Simulation summary

- Al2SiO5 (space group C2/m): r2SCAN magnetic moment 0.0 μ_B/atom
- (1 0 0)-oriented orthorhombic Cd6GeTe8 surface (space group Imm2, no. 44): r²SCAN+rVV10 ionisation energy 5.1 eV